First-principles data

Within SevenNet-0 (machine-learned potential), Sr$_{2}$SnPbO$_{6}$ [Pmm2] is found to have a heat of formation of -1.93 eV atom⁻¹.
ordered WS$_{0.75}$Se$_{1.25}$ [P3m1] (P3m1 ordering, 10% unlike pairs) was studied in PBE+D3(BJ), where its heat of formation equals -0.69 eV atom⁻¹.
Within DFT-PBEsol, ordered Ba$_{0.5}$Ca$_{0.5}$FI [R3m] is found to have a heat of formation of -2.81 eV atom⁻¹.
Within MACE-MPA-0 (machine-learned potential), Mg$_{4}$VN$_{4}$ [P-43m] is found to have a heat of formation of -0.45 eV atom⁻¹.
ScB$_{3}$N$_{4}$ [Pmm2] was studied in MACE-MPA-0 (machine-learned potential) (remark: doubtful: it includes the strain energy of another functional's geometry), where its heat of formation equals -0.58 eV atom⁻¹.
InBPSb [Pmm2] was studied in WC (remark: doubtful: it includes the strain energy of another functional's geometry), where its heat of formation equals 0.17 eV atom⁻¹.
TiVI6 [P-31m] was studied in PBE+D3(BJ), where its heat of formation equals -0.96 eV atom⁻¹.
ordered Zr$_{0.5}$Hf$_{0.5}$O$_{2}$ [P2$_{1}$/c] was studied in DFT (LDA) (remark: doubtful: it includes the strain energy of another functional's geometry), where its heat of formation equals -3.86 eV atom⁻¹.
Within DFT-PBE, Sn$_{2}$CGe [R3m] is found to have a heat of formation of 0.65 eV atom⁻¹.
TaCoCr [P3m1] was studied in MACE-MPA-0 (machine-learned potential), where its heat of formation equals 0.15 eV atom⁻¹.
Ti$_{5}$NiGe$_{3}$Si$_{3}$ [Imm2] was studied in DFT-PBEsol, where its heat of formation equals -0.45 eV atom⁻¹.
Fe3PtNi8 [Pmmm] was studied in DFT-PBEsol, where its heat of formation equals -0.10 eV atom⁻¹.